crystal & symmetry & theory & compression modulus [GPa] \\
\hline
Be2MoO4 & #62 & r2SCAN & 101 \\
VCu5AgBe3 & #99 & r2SCAN & 144 \\